Computed values

| compound | space group | case | theory | remark | result |
|---|---|---|---|---|---|
| CGeTi2 MAX phase | P6_3/mmc | (10-10)-oriented surface | RPBE | on (10−10), O next to Ti, H to C and Ti | activation barrier Ea for dissociating gaseous H2O on the surface, calculated with the RPBE functional 0.02 eV; dissociation barrier of adsorbed H2O (RPBE) 0.49 eV; RPBE transition-state energy for H2O dissociation 0.02 eV |
| tetragonal LiZn12 | I4/mmm | (101)-oriented surface | RPBE | on the LiZn4 side of (101), O next to Li and Zn, H to Zn | activation barrier Ea for dissociating gaseous H2O on the surface, calculated with the RPBE functional 0.27 eV; dissociation barrier of adsorbed H2O (RPBE) 0.81 eV; RPBE transition-state energy for H2O dissociation 0.267 eV; E_ads(dissociated H2O, adjacent fragments, RPBE) -0.74 eV |